initially bare TiN(100), then modified (added O: 8.4 per nm²), recoil ejection of TiO from the surface, kick along the outward normal to the group TiO as a whole with ligands that it shared with its neighbours, which has 1 Ti-N, 3 Ti-O and 1 O-Ti bonds to the surface and whose Ti lies 0.25 Å below the highest atom, 0.71 nm² cell at 0 K, one trajectory after a recoil of 16.47 eV by r2SCAN molecular dynamics -> rise of the TiO (at 7.77 fs) 0.54 Å, rise of the TiO (at 16.13 fs) 1.06 Å, rise of the TiO (at 25.46 fs) 1.57 Å, rise of the TiO (at 34.53 fs) 2.00 Å, rise of the TiO (at 47.79 fs) 2.55 Å, rise of the TiO (at 62.43 fs) 3.04 Å